Calculated properties

ωB97X-D3(BJ) gives gaseous LaCl3(NCMe)⁻ (doublet, anion of: (acetonitrile)trichlorolanthanum) a lanthanum–chlorine distance (centre to ligand) of 2.677 Å, a R_La–N of 2.371 Å, a smallest ∠(Cl–La–Cl) of 109 deg, a largest chlorine–lanthanum–chlorine bond angle of 111 deg, a smallest angle subtended at lanthanum by its chlorine and nitrogen neighbours of 108 deg and a maximum bond angle θ(Cl-La-N) of 109 deg.
PBE0-D3(BJ) gives gaseous LaCl3(PH3) a R(La-Cl), central atom-ligand of 2.594 Å, a R(La-P), central atom-ligand of 3.083 Å, a q_IAO of the central La of 1.05 e and a QTAIM atomic charge q(La) at the central atom of 2.06 e.
ωB97X-D3(BJ) predicts that gaseous LaCl2(NHMe)⁻ (doublet, anion of: dichloro(methylamido)lanthanum) has a lanthanum–chlorine distance (centre to ligand) of 2.690 Å, a R_La–N of 2.300 Å, a ∠Cl–La–Cl of 118 deg, a smallest angle subtended at lanthanum by its chlorine and nitrogen neighbours of 108 deg and a maximum bond angle θ(Cl-La-N) of 110 deg.
ωB97X-D3(BJ) gives gaseous LaCl2(OiPr)⁻ (doublet, anion of: dichloro(isopropoxo)lanthanum) a lanthanum–chlorine distance (centre to ligand) of 2.690 Å, a R_La–O of 2.183 Å, a ∠Cl–La–Cl of 114 deg and a bond angle ∠(Cl–La–O) of 110 deg.
PBE0-D3(BJ) predicts that gaseous LaCl3(NHMe2) has a R(La-Cl), central atom-ligand of 2.615 Å, a R(La-N), central atom-ligand of 2.578 Å, a q_IAO of the central La of 1.12 e and a QTAIM atomic charge q(La) at the central atom of 2.09 e.